Computed values

crystal & case & method & remark & net Cu growth per cycle (100 °C) [atoms/nm²] & net Cu growth per cycle (200 °C) [atoms/nm²] & net Cu growth per cycle (300 °C) [atoms/nm²] \\
\hline
Cu(111) substrate under thermal ALD cycles of [Cu(Me-amd)]2 followed by NH$_{3}$ & doses: 10 Pa for 2 s then 100 Pa for 10 s, with 5 s purges, Me-amd: N,N'-dimethylacetamidinate & a mean-field microkinetic model on r²SCAN+rVV10//rev-vdW-DF2 (worse than guessing on published processes) & this model missed its lab check; the precursor already loosens a ligand as it lands; the model has no sink for the precursor's carbon, so any that stays limits growth; unlimited, CVD-like growth from an endless supply of gas & 1.7 & 72 & 33000 \\